DFT results

r2SCAN meta-GGA predicts that LiPd4Cd8 (I4/mmm) has a mean atomic volume of 20 A^3/atom.
r2SCAN meta-GGA gives tetragonal YThN2 (P4/mmm) a calculated energy gap of 0.0 eV.